Simulation summary

Crystal	Symmetry	System	Theory	Remark	Result
gas-phase reaction ZnH(OtBu) → ZnH(OH) + Me2C=CH2	-	-	transition-state theory on CCSD(T)//PBE0-D3(BJ)	not checked against measurements	log10 of the high-pressure rate constant in s⁻¹ (200 °C) -14.7; log10 of the high-pressure rate constant in s⁻¹ (300 °C) -9.6; log10 of the high-pressure rate constant in s⁻¹ (400 °C) -6.1
monoclinic hafnium oxide	-	C_O-Hᵢ complex, at the O site with 3 Hf neighbors (average distance 2.08 Å), spin moment 0 μB in the +1 charge state and 1 μB in the 0 charge state	DFT-r2SCAN	it has rearranged away from the named sites; a lower electronic state was found; one charge is never the lowest (negative U); one vibration describes it poorly; such values missed their lab check	Huang Rhys factor (charge +1, from the geometry of charge 0) 28; effective phonon energy (charge +1, along the +1/0 configuration coordinate) 68 meV; effective phonon energy (charge 0, along the +1/0 configuration coordinate) 48 meV
reaction Cu(P(CH3)3)(acac)(g) + 3 Al(CH3)3(g) → CuAl2(s) + Al(acac)(CH3)2(g) + P(CH3)3(g) + 7/16 CH2CCHCCH(g) + 77/16 CH4(g)	-	acac: acetylacetonate	ωB97M-V with measured sublimation enthalpies and rev-vdW-DF2's formation energy of the solid	this method missed its lab check	reaction enthalpy at 298 K -2.95 eV
amorphous SiO2 with 1.4 free OH per nm²	-	one impact of a neutral 25 eV Ar atom, incident along the normal, aimed at a point 0.1 Å from the highest Si atom, on a line that passes 1.28 Å from O at the top and 1.96 Å from H 0.1 Å above the top, slab at 0 K, depths below the host's highest atom, negative above it	r2SCAN molecular dynamics	one trajectory, not a mean; a learned potential made the glass	depth of the projectile (at 65.8 fs) -1.10 Å; depth of the projectile (at 80.8 fs) -1.59 Å; depth of the projectile (at 95.8 fs) -2.08 Å
pentatungsten trisilicide (W₅Si₃)	I4/mcm	point defect Si_W, the 16k W site	r2SCAN + defect scattering theory	not checked against measurements; spin-orbit coupling would change it	residual resistivity in the dilute limit (averaged over directions) 43.5 μΩ cm per at.%; residual resistivity in the dilute limit (along a) 43.1 μΩ cm per at.%; residual resistivity in the dilute limit (along c) 44.3 μΩ cm per at.%
MoO(CH₂CHCH₂)* → MoO* + CH₂CHCH₂* on Mo(321)	-	-	harmonic transition-state theory on optB88-vdW//rev-vdW-DF2	the same calculation in rev-vdW-DF2 missed its lab check on barriers	log10 of the forward rate constant in s⁻¹ (200 °C) 8.1; log10 of the forward rate constant in s⁻¹ (300 °C) 8.9; log10 of the forward rate constant in s⁻¹ (400 °C) 9.6; log10 of the backward rate constant in s⁻¹ (300 °C, per site at unit coverages) 5.1
SiH₃ on Ru(0001)-(1×1)-H with H in fcc hollow sites	-	associative (non-dissociative) adsorption at 0.99 nm⁻²	RPBE	not checked against measurements; a bond of the surface opens	adsorption energy (negative if bound) -1.29 eV
the gas-phase dissociation GeMe2F → GeMeF + CH3	-	-	PBE0-D3(BJ)//ωB97X-D3(BJ)	not checked against measurements	bond dissociation energy at 0 K 1.71 eV
GaN (wurtzite), Be content 25% and Si content 25% of cation sites	-	zero pressure, one Ga₂₄Be₁₂Si₁₂N₄₈ SQS, single-domain state	r2SCAN+rVV10	not checked against measurements	elastic constant C11 387 GPa; elastic constant C12 122 GPa; elastic constant C13 97 GPa; elastic constant C33 428 GPa; elastic constant C44 116 GPa
rhodium aluminide (RhAl)	Pm3̄m	unsupported nanowire of diameter 1.16 nm with its axis along [100], made, 24 atoms/cell, cell formula Al₁₂Rh₁₂, 300 K, I ∥ wire axis	PBEsol on rescaled r2SCAN geometries	not checked against measurements	ballistic conductance (Fermi level shifted by -0.2 eV) 10.3 G₀; ballistic conductance (Fermi level shifted by -0.1 eV) 11.5 G₀; ballistic conductance (Fermi level shifted by +0.1 eV) 9.26 G₀; ballistic conductance (Fermi level shifted by +0.2 eV) 9.00 G₀
amorphous In-Ga-Zn-O (In:Ga:Zn = 1:2:1)	-	Ga atom (with a share of the trapped electrons; neighbours O at 1.85, 1.87 and 1.95 Å; nearest metal In at 2.56 Å; 1.63 Å from the defect) at an O vacancy (charge 0; the missing O was bonded to 1 In, 2 Ga and 1 Zn; nearest metals Ga at 1.6 Å, In at 1.7 Å, Ga at 2.1 Å, Zn at 2.5 Å and Zn at 3.6 Å)	HSE06 on r2SCAN geometries	such values missed their lab check; a learned potential made the glass	quadrupole coupling C_Q of ⁷¹Ga 26.6 MHz; field-gradient asymmetry η 0.54
AlPtHf	P6̄2c	geometry optimized at the r²SCAN level	DFT-PBEsol	-	ballistic conductance per area (across the (0001) plane) 0.410 ×10¹⁵ S/m²; ballistic conductance per area (across the (10-10) plane) 0.171 ×10¹⁵ S/m²; ballistic conductance per area (across the (11-20) plane) 0.175 ×10¹⁵ S/m²; ballistic conductance per area (across the (10-11) plane) 0.301 ×10¹⁵ S/m²
gaseous PbCl⁻	-	anion of: lead monochloride	ωB97M-V//ωB97X-D3(BJ)	-	ground-state spin multiplicity 3
antipolar orthorhombic (Pbca) Hf0.5Zr0.5O2 with Y on 6.25% of the cation sites, Ga on 6.25% of the cation sites and compensating vacancies on 3.12% of the O sites	-	stress-free, one quasi-random Hf14Zr14Y2Ga2O62 cell	DFT-PBEsol	not checked against measurements	shortest edge of the pseudocubic cell 5.024 Å; middle edge of the pseudocubic cell 5.086 Å; longest edge of the pseudocubic cell 5.227 Å
H-capped germanium (100)-(2×1) surface, one H on each atom of the dimers	-	reaction BuSH → SBu* + H* (by S-H scission; BuSH = butanethiol), 1.28 nm² surface unit cell	r2SCAN+rVV10	-	H-Ge distance at the transition state (a bond that the reaction forms) 2.75 Å; S-Ge distance at the transition state (a bond that the reaction forms) 2.50 Å; S-H distance at the transition state (a bond that the reaction breaks) 1.35 Å; lower bound on the transition state's imaginary frequency 129 cm-1; zero-point correction to the transition-state energy (relative to the separated reactants) 0.00 eV
a-In-Ga-O (cation ratio In:Ga = 1:1)	-	O atom (bonded to 1 In and 2 Ga; 2.92 Å from the defect) at interstitial H (charge +1; as a hydroxyl; nearest metals In at 2.7 Å, Ga at 2.7 Å, In at 2.7 Å, Ga at 2.8 Å and In at 2.9 Å)	DFT-r2SCAN	not checked against measurements; a learned potential made the glass; includes a lasting rearrangement of the glass; without the cell's charged background, about 0.2 eV higher per unit of positive charge; with the core hole its sign may differ	initial-state O 1s binding-energy shift (relative to its element's mean in the defect-free film) 0.02 eV; initial-state O 1s binding-energy shift (relative to the same atom without the defect) 0.02 eV